Simulation summary

| Compound | Symmetry | Case | Method | Remark | Result |
|---|---|---|---|---|---|
| rock-salt MgO | - | Co(Mg) defect, spin magnetic moments of 1 and 0 μB in charge states +2 and +1, respectively | DFT (r2SCAN) | the spin is unsure; a lower electronic state was found | mass-weighted atomic displacement between the relaxed +2 and +1 charge states 0.90 amu^½ Å; maximum displacement of any atom between the q = +2 and q = +1 geometries 0.06 Å |
| β-Si₃N₄ | - | (B(Si)–C(Si)) defect complex, net magnetization 1 μB (q = 0), 0 μB (q = -1), metastable geometry for q = -1 | DD-r²SCAN | the pair isn't bound at some charges | mass-weighted atomic displacement between the relaxed 0 and -1 charge states 1.13 amu^½ Å; maximum displacement of any atom between the q = 0 and q = -1 geometries 0.12 Å |
| O interstitial near the amorphous HfO₂/amorphous In₃GaZn₂O₈ interface | - | layer: amorphous HfO₂, distance from interface 1: 5.1 Å, bonded atoms: 3 Hf + 1 O (charge +2), 3 Hf (charge -2) | hybrid DFT (HSE06) | one site in one model; a metastable level; includes a wider rearrangement of the stack; the defect moves or rebonds away from this site; this method missed its lab check | ΔQ between the relaxed geometries of charge states -1 and -2 5.7 amu^½ Å |
| β-Ga2O3 | C2/m | N on O's site next to interstitial H, on the O site with 3 Ga neighbours at a mean 1.91 Å, net spin 1 μB at charge +3 and 0 μB at charge +2, in a metastable form at charge +2 | hybrid DFT (HSE06) | the pair isn't bound at some charges | mass-weighted atomic displacement between the relaxed +3 and +2 charge states 4.15 amu^½ Å; maximum displacement of any atom between the q = +3 and q = +2 geometries 0.41 Å |
| alpha-quartz SiO₂ | P3₂21 | (Sn(Si)–Hᵢ) defect complex, spin magnetic moments of 1 and 0 μB in charge states 0 and -1, respectively | DFT (r2SCAN) | it has rearranged away from the named sites | mass-weighted atomic displacement between the relaxed 0 and -1 charge states 8.47 amu^½ Å; maximum displacement of any atom between the q = 0 and q = -1 geometries 0.53 Å |
| alpha-Ge | - | (C(Ge)–P(Ge)) defect complex, spin magnetic moments of 1 and 0 μB in charge states 0 and -1, respectively | hybrid DFT (HSE06) | the pair isn't bound at some charges | mass-weighted atomic displacement between the relaxed 0 and -1 charge states 1.51 amu^½ Å; maximum displacement of any atom between the q = 0 and q = -1 geometries 0.15 Å |
| sapphire (Al₂O₃) | - | (C(Al)–V(O)) defect complex, spin magnetic moments of 1 and 2 μB in charge states 0 and -1, respectively | HISS | it has rearranged away from the named sites; one charge is never the lowest (negative U); the same atoms are lower as another defect | mass-weighted atomic displacement between the relaxed 0 and -1 charge states 3.69 amu^½ Å; maximum displacement of any atom between the q = 0 and q = -1 geometries 0.71 Å |
| monoclinic ZrO2 | P21/c | As on O's site, on the O site with 3 Zr neighbours at a mean 2.09 Å, net spin 0 μB at charge +5 and 1 μB at charge +4, in a metastable form at charge +4 | hybrid DFT (HSE06) | it has rearranged away from the named sites; one charge is never the lowest (negative U) | mass-weighted atomic displacement between the relaxed +5 and +4 charge states 2.56 amu^½ Å; maximum displacement of any atom between the q = +5 and q = +4 geometries 0.17 Å |